[ωB97M-V/SMD//B3LYP-D4] rupture of the Si–N bond of Si(NH₂)₃-N(SiH₃)₂ (a molecular model of silicon nitride) by the HF₂⁻ anion together with the NH₄⁺ cation in water, 3 further explicit waters, etchant at 1 mol/L, its parts already together, associative path (remark: this method missed its lab check): ΔG of TS2 vs. separated reactants (H transfer, 25 °C) = -13.0 kJ mol⁻¹, G(TS3, Si-F forming) − G(separated reactants) at 25 °C = -11.5 kJ mol⁻¹
[DD-PBE0 on HSE06 geometries] baddeleyite-type HfO₂, Ta_Hf-Y_Hf associate, charge -1, spin 1/2, about C1 symmetry, nucleus: Y with 7 O at 2.17 to 2.36 Å, part of the defect, 3.31 Å from the atom with the most spin: spin-up minus spin-down electron count in the atom's Voronoi cell = 0.001 electrons
[hybrid DFT (HSE06)] HfZrO4 in Pc, Mn on Hf's site, polar orthorhombic phase, Hf and Zr in alternate (001) planes, charge 0, spin 3/2, about C1 symmetry, nucleus: Mn with 6 O at 1.85 to 2.06 Å, part of the defect and with the most spin: spin-up minus spin-down electron count in the atom's Voronoi cell = 3.084 electrons, s-projected spin magnetization within the atom's PAW sphere = 0.019 electrons, net p-electron spin within the atom's projector augmented-wave sphere = 0.030 electrons, d-orbital spin population in the atom's PAW sphere = 3.028 electrons
[r²SCAN+rVV10] Pca2₁ Hf₀.₅Zr₀.₅O₂ with 12.5% Gd on cation sites, compensated by vacancies on 3.12% of O sites, (111) film at +2% biaxial strain, one quasi-random Hf14Zr14Gd4O62 cell, uniform polarization reversal with oxygen crossing the cation planes, through Pbcm (remark: this method missed its lab check; the polar phase is strongly distorted; real films switch at far lower fields): theoretical intrinsic coercivity from the steepest slope of the polarization-reversal path, forward = 21.8 MV/cm, theoretical intrinsic coercivity from the steepest slope of the polarization-reversal path, backward = 31.0 MV/cm
[B3LYP-D4/C-PCM] the aqueous cleavage of the Sn-O bond of Sn(CH3)2(OH)-OSn(OH)2CH3 (a cluster model of a tin-oxo resist) by F⁻, 3 further explicit waters, etchant at 1 mol/L, a path on which the metal first binds the new group (remark: this method missed its lab check; rough, as its top isn't a saddle; the metal has fewer neighbors than in many solids, so may react far more easily than its film; the metal may hold too few waters; ωB97M-V's barriers on metals are below measured ones; forms with a further bridge, which can be much lower, were left out): free energy rise between the two structures that determine the ωB97M-V barrier (25 °C) = 32.3 kJ mol⁻¹
[transition-state theory with Eckart tunneling on PBE0-D3(BJ)//ωB97X-D3(BJ)] homogeneous gas-phase protolytic reaction between B(CH₃)₃ and HI producing BI(CH₃)₂ and CH₄ (remark: the same calculation in ωB97M-V missed its lab check on rates): log10 rate constant (cm3 molecule-1 s-1, 100 °C, high-P limit) = -20.8, log10 rate constant (cm3 molecule-1 s-1, 200 °C, high-P limit) = -19.3, log10 rate constant (cm3 molecule-1 s-1, 300 °C, high-P limit) = -18.2, log10 rate constant (cm3 molecule-1 s-1, 400 °C, high-P limit) = -17.4
[DFT (r2SCAN)] Al3 Ti1 in I4/mmm, Ar bound to the Al vacancy, the lowest of the inequivalent Al sites, Ar next to 4 Ti and 8 Al, including the vacancy's formation, Ar taken from Ar gas, removed Al referred to the pure element (remark: not checked against measurements): solution energy without ZPE correction = 6.29 eV, heat of solution with zero-point correction = 6.33 eV
[r²SCAN on HSE06 geometries] low quartz (SiO₂), B_Si-Hf_Si associate, charge 0, spin 1/2, about C1 symmetry, nucleus: Si with 4 O at 1.60 to 1.61 Å, 4.26 Å from the atom with the most spin: spin-up minus spin-down electron count in the atom's Voronoi cell = 0.001 electrons
[rev-vdW-DF2] pristine Mo(110), band of the bend of CH bonded to two C and Mo (mixed with the bend of CH bonded to two C and two Mo; C-C stretch of CH bonded to two C and Mo; the 4th highest in wavenumber of 6 such; one mode per cell) at the reacting site after the step aniline → NHPh* + H* (aniline dissociates at a bond to H), 1.1 nm² cell (remark: not checked against measurements; the product may have lower forms): IR band intensity per simulation cell (electric field along the surface normal) = 0.7 km/mol
[LAK on r²SCAN geometries] amorphous InGaZnO_x (In/Ga/Zn molar ratio 3/1/1), O atom (bonded to 2 In and 1 Ga; 3.06 Å from the defect) at an O vacancy with one H 3.6 Å away (charge -1; as H on metal; the missing O was bonded to 3 In; the metals nearest to the vacant site are Ga at 1.7 Å, In at 1.7 Å, In at 2.3 Å, In at 3.1 Å and In at 3.1 Å) (remark: such values missed their lab check; a learned potential made the glass; it may ionize in a larger cell; metals trap two of the electrons, and in HSE06 such forms are almost never as stable as charge +1): ¹⁷O C_Q = 4.47 MHz
[finite-field PBEsol] otherwise H-covered Si(110), those unreacted Si-H bonds that were held in place (9 per cell) around the step Si2H6(g) → Si2H5* + H* (at two bonded surface atoms (bare Ge and bare Ge)), 1.3 nm² cell (remark: not checked against measurements; the product may have lower forms; each bond is taken as a local mode): combined infrared band strength of their stretches following the step, for polarisation normal to the surface = 53 km/mol
[PBEsol on HSE06 geometries] alpha-Al₂O₃, Hf_Al-Zr_Al associate, charge -1, spin 1/2, about C1 symmetry: summed spin population Σρ(Al) = 0.04 electrons, summed spin population Σρ(Hf) = 0.27 electrons, summed spin population Σρ(O) = 0.32 electrons, summed spin population Σρ(Zr) = 0.36 electrons
[DFT (PBEsol)] Sn in I4₁/amd, white-tin-type structure, in tension along [110], other stresses relaxed (remark: the same calculation in r2SCAN missed its lab check): ideal strength in tension (first peak of the true stress vs. strain curve) = 4.02 GPa
[DFT (r2SCAN)] amorphous InGaZnO_x (In/Ga/Zn molar ratio 3/2/1), O atom (bonded to 2 In and 1 Ga; 2.74 Å from the defect) at an O vacancy holding one H (charge -1; as H on metal; the missing O was bonded to 1 In, 1 Ga and 2 Zn; nearest metals Ga at 1.8 Å, Zn at 1.8 Å, In at 2.4 Å, Zn at 2.4 Å and Ga at 2.6 Å) (remark: not checked against measurements; a learned potential made the glass; it may ionize in a larger cell; metals trap two of the electrons, and in HSE06 such forms are almost never as stable as charge +1; without the cell's charged background, about 0.2 eV higher per unit of positive charge; with the core hole its sign may differ): O 1s BE shift (initial state only) vs. mean O BE of the defect-free film = -0.23 eV, defect-induced initial-state shift in the O 1s binding energy of the same atom = 0.24 eV
[DFT (PBEsol)] Ni in Fm3̄m, in shear on (111) along [-1-12], other stresses relaxed (remark: past the first instability in PBEsol): change in volume when sheared to 17.5% strain = 1.4 %, change in volume when sheared to 21% strain = 2.0 %, change in volume when sheared to 24.5% strain = 2.6 %, change in volume when sheared to 28% strain = 3.2 %, change in volume when sheared to 31.5% strain = 3.9 %
[DFT (PBEsol)] Si2 Ti1 in Fddd, hafnium atoms randomly occupying titanium lattice sites, 24.8 per 100 lattice sites, or 74% of the Ti sites: Fermi-level DOS per atom = 0.33 states/(eV atom)
[hybrid DFT (HSE06)] rutile SnO₂ in P4₂/mnm, Agᵢ center, in the lowest form on its migration path (remark: not checked against measurements): relaxation volume at charge +2, Fermi level at the top of the valence band = 14.8 Å3, defect relaxation volume in charge state +2 at EF = E_CBM = 32.4 Å3
[LAK on r²SCAN geometries] amorphous InGaZnO_x (In/Ga/Zn molar ratio 1/3/6), O atom (bonded to 2 Ga and 2 Zn; 2.69 Å from the defect) at an O vacancy holding one H (charge -1; as H on metal; the missing O was bonded to 1 In, 1 Ga and 2 Zn; nearest metals Zn at 1.5 Å, Ga at 1.7 Å, Zn at 2.0 Å, In at 2.6 Å and Ga at 3.5 Å) (remark: such values missed their lab check; a learned potential made the glass; metals trap two of the electrons, and in HSE06 such forms are almost never as stable as charge +1; the sign means little, as η is near 1): ¹⁷O C_Q = 2.46 MHz
[rev-vdW-DF2 on r²SCAN+rVV10 geometries] single Nb atom on free-standing monolayer 1H-MoTe₂ with a single Mo vacancy (remark: the same calculation in r2SCAN+rVV10 missed its lab check): E_sheet + E_free atom − E_sheet+atom at the most stable site = 11.52 eV, saddle-point energy for passing through, measured from the free-atom limit = -4.33 eV, energy of the most strongly bound site measured from the adatom state on the pristine sheet = -9.13 eV, ETS for penetration vs. adatom on the pristine sheet = -1.93 eV
[HSE06 ΔSCF on r²SCAN geometries] Ga1 N1, Os_Ga center, charge +1, atom: Ga with 4 N at 1.93 to 1.98 Å, 3.2 Å from the defect (remark: such values missed their lab check, which had only other elements): Ga 2p core-electron binding energy shift (ΔCEBE) relative to the pristine lattice = 0.41 eV
[DFT (r2SCAN)] amorphous oxide of In and Ga in the atomic ratio 1:2, O atom (bonded to 2 In and 1 Ga; 3.43 Å from the defect) at an O vacancy holding one H (charge -1; as H on metal; the missing O was bonded to 2 In and 2 Ga; nearest metals In at 1.8 Å, Ga at 2.0 Å, In at 2.1 Å, Ga at 2.5 Å and Ga at 3.7 Å) (remark: such values missed their lab check; a learned potential made the glass; metals trap two of the electrons, and in HSE06 such forms are almost never as stable as charge +1): ¹⁷O C_Q = 6.15 MHz, electric-field-gradient (EFG) asymmetry η = 0.23
[r²SCAN ΔSCF] metal-insulator-metal stack of monoclinic (010) ZrO₂ with (001) TiN electrodes and an additional oxygen dose of 5.5 × 10¹⁴ atoms/cm², N atom (bonded to 5 Ti at 2.05 to 2.12 Å; 2.2 Å from the defect's centre; 4.3 Å into the electrode from the electrode's other outer plane) at a Ti vacancy (4.3 Å into the electrode from the electrode's outer plane) in a stack (remark: atoms' shifts narrowly missed their lab check; one small model of the interface): N 1s XPS peak position in binding energy (EF = 0, calibrated to one measured peak) = 396.60 eV, N 1s binding energy shift with respect to the average peak position within the electrode without the defect = -0.58 eV
[r²SCAN+rVV10 on rescaled PBEsol geometries] Co in P63/mmc, (0 1 -1 10) surface, unreconstructed, vicinal to (0001) (remark: not checked against measurements): surface energy = 2.77 J/m2
[DD-r²SCAN] In1 P1, Be_In-O_P associate, in its lowest form at each charge: algebraically smallest eigenvalue of Pij, the elastic dipole tensor, in the 0 charge state (positive if the crystal expands) = -18.0 eV, P2 (q = 0), elastic dipole tensor eigenvalue with P1 ≤ P2 ≤ P3 (positive for expansion) = -18.0 eV, elastic dipole tensor, max. principal value (q = 0, > 0 for expansion) = -5.4 eV